Computed values

Compound; Case; Method; Remark; Result
H-covered Ge(001)-2×1; neutral N atom on Ge's site, 1.28 nm² cell; rev-vdW-DF2//r2SCAN+rVV10; "r2SCAN+rVV10 missed its lab check; includes a rearrangement of the surface; its electronic state is in doubt; may include the trapping of the dopant's carrier"; segregation energy from the ninth atomic layer to the second atomic layer (negative if favourable) -0.53 eV
clean diamond(001)-2×1; neutral Ge atom on C's site, 1.01 nm² cell; ωB97M-V//r2SCAN+rVV10; "r2SCAN+rVV10 missed its lab check; its electronic state is in doubt"; "segregation energy from the ninth atomic layer to the second atomic layer (negative if favourable) -3.16 eV; segregation energy from the ninth atomic layer to the third atomic layer (between the dimer rows) (negative if favourable) -2.64 eV; segregation energy from the ninth atomic layer to the fourth atomic layer (between the dimer rows) (negative if favourable) -1.93 eV; segregation energy from the ninth atomic layer to the fourth atomic layer (under a dimer row) (negative if favourable) 1.68 eV; segregation energy from the ninth atomic layer to the sixth atomic layer (negative if favourable) -0.09 eV"
H-terminated Ge(001)-(2×1); neutral Te atom on Ge's site, 1.28 nm² surface cell; r2SCAN+rVV10; this method missed its lab check; "segregation energy from the ninth atomic layer to the second atomic layer (negative if favourable) -0.57 eV; segregation energy from the ninth atomic layer to the third atomic layer (between the dimer rows) (negative if favourable) -0.26 eV; segregation energy from the ninth atomic layer to the fourth atomic layer (between the dimer rows) (negative if favourable) -0.18 eV; segregation energy from the ninth atomic layer to the fourth atomic layer (under a dimer row) (negative if favourable) 0.13 eV; segregation energy from the ninth atomic layer to the sixth atomic layer (negative if favourable) 0.00 eV; segregation energy from the ninth atomic layer to the top atomic layer, with that site's H gone to the gas as ½ H2 (negative if favourable) -1.81 eV"
clean Si(001)-(2×1) with a top layer of Ge; neutral Pb atom on Si's site, 2.36 nm² surface cell; RPBE//r2SCAN+rVV10; r2SCAN+rVV10 missed its lab check; "segregation energy from the ninth atomic layer to the second atomic layer (negative if favourable) -0.72 eV; segregation energy from the ninth atomic layer to the third atomic layer (between the dimer rows) (negative if favourable) -0.36 eV; segregation energy from the ninth atomic layer to the third atomic layer (under a dimer row) (negative if favourable) -0.32 eV; segregation energy from the ninth atomic layer to the fourth atomic layer (between the dimer rows) (negative if favourable) -0.26 eV; segregation energy from the ninth atomic layer to the fourth atomic layer (under a dimer row) (negative if favourable) -0.07 eV; segregation energy from the ninth atomic layer to the sixth atomic layer (negative if favourable) -0.04 eV"
clean silicon (001) 2×1 surface under an equibiaxial in-plane strain of +1.5%; neutral N atom on Si's site, 2.44 nm² surface cell; rev-vdW-DF2//r2SCAN+rVV10; "r2SCAN+rVV10 missed its lab check; includes a rearrangement of the surface; the dopant has lost some of that site's bonds"; segregation energy from the ninth atomic layer to the second atomic layer (negative if favourable) -1.01 eV
clean Si(001)-2×1, with its top layer of As; neutral Al atom on Si's site, 2.36 nm² cell; RPBE//r2SCAN+rVV10; r2SCAN+rVV10 missed its lab check; "segregation energy from the ninth atomic layer to the second atomic layer (negative if favourable) -0.56 eV; segregation energy from the ninth atomic layer to the third atomic layer (between the dimer rows) (negative if favourable) -0.31 eV; segregation energy from the ninth atomic layer to the fourth atomic layer (between the dimer rows) (negative if favourable) -0.16 eV; segregation energy from the ninth atomic layer to the fourth atomic layer (under a dimer row) (negative if favourable) 0.19 eV; segregation energy from the ninth atomic layer to the sixth atomic layer (negative if favourable) -0.02 eV"
clean Si(001)-(2×1) with a top layer of Sb; neutral N atom on Si's site, 2.36 nm² surface cell; RPBE//r2SCAN+rVV10; "r2SCAN+rVV10 missed its lab check; includes a rearrangement of the surface"; "segregation energy from the ninth atomic layer to the second atomic layer (negative if favourable) -0.60 eV; segregation energy from the ninth atomic layer to the third atomic layer (between the dimer rows) (negative if favourable) 0.07 eV; segregation energy from the ninth atomic layer to the third atomic layer (under a dimer row) (negative if favourable) -0.43 eV; segregation energy from the ninth atomic layer to the fourth atomic layer (between the dimer rows) (negative if favourable) 0.01 eV; segregation energy from the ninth atomic layer to the fourth atomic layer (under a dimer row) (negative if favourable) -0.26 eV; segregation energy from the ninth atomic layer to the sixth atomic layer (negative if favourable) -0.01 eV"
clean diamond(001)-2×1; neutral P atom on C's site, 1.01 nm² cell; HSE06-D3(BJ)//r2SCAN+rVV10; "r2SCAN+rVV10 missed its lab check; a carrier lies partly on the slab's underside; a structure isn't fully relaxed; its electronic state is in doubt; the reference's carrier lies at the surface, so it depends on that one's depth"; segregation energy from the ninth atomic layer to the second atomic layer (negative if favourable) -3.28 eV